cubic Sc2O3 (space group Ia-3), Ti on Sc's site next to a vacancy of Sc, in the lowest form on its migration path | r2SCAN (remark: a rival form or path lies close; not checked against measurements) | relaxation volume for q = -2, E$_{F}$ at the VBM: 1.8 Å3 | ΔV$_{rel}$ (q = -2, E$_{F}$ = E$_{C}$): -0.8 Å3